DFT results

At the PET-OMAD-S (machine-learned potential) level, the (11-20) surface of GaAl2P3 in P3m1 (7.7 Å film) shows an E_surf of 0.97 J m⁻².